Within r2SCAN+SOC, an As substitutional on Si in orthorhombic Ir₂Si (space group #62) (1 in 8) is found to have a density of states N(E) averaged over approximately EF ± 0.4 eV of 0.488 states/eV per atom.
trigonal BiBrPo (space group #156) was studied in HSE06+D3(BJ) (remark: doubtful: it includes the strain energy of another functional's geometry), where its formation energy equals -0.55 eV/atom.